TiSi5C6 (P3m1), +0.5% uniaxial strain along [11-20] by DFT (PBEsol) → strain averaged over the two transverse directions -0.091 %
ordered W0.5Mo0.5N (No. 156) by DFT (r2SCAN) (remark: doubtful: it includes the strain energy of another functional's geometry) → ΔHf -0.40 eV/atom